Formula; Space group; System; observed; Functional; Remark; Result
Fe1 Ni1; R-3m; (11-20) slab, t_film = 7.4 Å; -; DFT (PBE); -; net magnetic moment μ 1.70 Bohr magnetons per atom
LaYC2I2; Cm; -; -; PBE+D3(BJ); -; formation energy -1.08 eV per atom
VSnSe4; P2/m; sheet, 2 layers; -; PBE+D3(BJ); -; "mean nearest-neighbour distance 2.531 angstrom; geometric thickness (center to center of the outermost atoms) 8.980 angstrom; average interlayer spacing 5.827 angstrom"
4H-zinc sulfide; -; Ga substitutional on Zn (site 1 of 2), 1/16 substitution; -; PBEsol+D3; doubtful: the moment doesn't fit the electron count, so bands are partly filled on this k-mesh; "total spin moment ms of the cell 0.666 μ_B; maximum site-projected spin moment 0.195 μ_B"
Mg3 S1 Se1 Te1; Imm2; (1 0 0) slab, t_film = 8.5 Å; -; DFT (PBEsol); -; "mean nearest-neighbour distance 2.506 angstrom; vertical distance between the film's topmost and bottommost nuclei 6.798 angstrom; smallest interatomic separation 2.402 angstrom"
zincblende aluminum phosphide; F-43m; -; -; PBE+D4; -; maximum zone-centre vibrational frequency of the computational cell 445.0 cm^-1
Ge2 N2 O1; Cmc21; -; -; PBE0@PBE; -; calculated bandgap energy 5.03 eV
r-BN; R3m; sheet, 1 layer; -; vdW-DF2; -; electron effective mass m* 1.02 mₑ
ordered WS1.5Se0.5; P-6m2; neutral S vacancy (site 3 of 3), relative to the pure elements, supercell of 36 atoms; -; optB88-vdW; doubtful: it includes the strain energy of another functional's geometry; energy of formation 3.40 eV
Ir2PdNiSi2Ge2; Pm; -; -; DFT-LDA; -; average volume per atom 14.2 Å3/atom
Al3 B1 Ga1 In4 N12 Sc3; P3; -; -; DFT (PBEsol); -; average volume per atom 12.5 Å3/atom
Ge1 O4 Ti1; Cmmm; (1 0 0) slab, t_film = 12.8 Å; -; DFT-LDA; -; EA 6.48 eV
AlAs (aluminum arsenide); -; (1 1 0) slab, t_film = 14.1 Å; -; r²SCAN+D3(BJ); doubtful: it includes the strain energy of another functional's geometry; surface energy 1.01 J/m²
Li3 Pb1; Fm-3m; Bi substitutional on Pb, 1/8 substitution; -; LDA (VWN); -; mean density of states in a window of roughly ±0.4 eV centred on EF 0.318 states/eV per atom
Se1 Ta2; P4/nmm; (1 0 0) slab, t_film = 6.7 Å; -; DFT (PBE); -; work function φ 3.97 eV
Al1 As6 Ga3 In2; Cm; neutral antisite Ga on the In sublattice (site 1 of 2), 36-atom host supercell; -; DFT (PBEsol); -; "average nearest-neighbor outward relaxation at the defect site -0.135 angstrom; maximum host-atom displacement 0.146 angstrom"
hcp cobalt; P63/mmc; (10-10) slab, t_film = 6.4 Å; Co (β (HCP), P63/mmc): mean surface energy = 2.1 J/m²; EAM (force field); -; surface energy 2.44 J/m²
C1 Hf1 N2 Ti2; I4/mmm; (1 1 0) slab, t_film = 8.9 Å; -; DFT (PBE); -; "mean nearest-neighbour distance 2.090 angstrom; vertical distance between the film's topmost and bottommost nuclei 6.828 angstrom; smallest interatomic separation 1.976 angstrom"
ordered Ge1.5Si1.5N4; Pm; O substitutional on N (site 7 of 8), 1/16 substitution; -; PBE+D3(BJ); -; "calculated max. energy gap near EF 2.932 eV; calculated occupied-unoccupied gap 0.000 eV"
ordered In0.4Ga0.4Al0.2P; R3m; -; -; PET-OMat-S+D3(BJ) (machine-learned potential); without LO-TO splitting; highest Γ-point phonon frequency 445 cm^-1
rocksalt scandium nitride; Fm-3m; (1 1 0) slab, t_film = 14.2 Å; -; DFT (PBEsol); -; surface energy 2.95 J/m²
Cr1 Ge2 Te6 W1; R3; isolated sheet, 2L; -; vdW-DF-cx; doubtful; work function φ 4.55 eV
ordered W0.5Mo0.5Si2; C2/m; -; -; DFT (PBEsol); -; average volume per atom 13.4 Å3/atom
Al1 Li2 O4 V1; Pmmn; -; -; DFT (PBEsol); -; K0 121 GPa
Al1 Mo2 N4 W1; Cm; (0 1 0) slab, t_film = 6.2 Å; -; DFT (PBE); -; valence band maximum below the vacuum level 4.01 eV
As2S3; -; sheet; -; revPBE+D3(BJ); -; "calculated max. energy gap near EF 1.978 eV; calculated occupied-unoccupied gap 1.978 eV"
Ni2Ge (dinickel germanide); P63/mmc; (11-20) slab, t_film = 6.0 Å; -; DFT (PBE); -; mean density of states in a window of roughly ±0.2 eV centred on EF 0.701 states/eV per atom
ordered Sc0.5Ga0.5N; R-3m; Mg substitutional on Ga, 1/7 substitution; -; MACE-MPA-0 (machine-learned potential); -; ΔE_sub -1.84 eV
SiGeN2O; P21; -; -; hybrid DFT (HSE06); doubtful: it includes the strain energy of another functional's geometry; energy of mixing ΔE_mix (reference states: Si2N2O and Ge2N2O, both in space group Cmc21) 2.472 meV/atom
CaHgF2I2; R-3m; (11-20) surface, 7.8 Å film; -; WC; -; valence band maximum below the vacuum level 6.04 eV
ordered Hf0.5Zr0.5O2; P-4m2; neutral Hf vacancy, 24-atom host supercell; -; DFT (PBE); -; "average nearest-neighbor outward relaxation at the defect site 0.110 angstrom; maximum host-atom displacement 0.205 angstrom"
TaMoS2Se2; P-6m2; neutral Se-on-Mo antisite, 24-atom cell, from the pure elements; -; rev-vdW-DF2; doubtful: it includes the strain energy of another functional's geometry; energy of formation 4.95 eV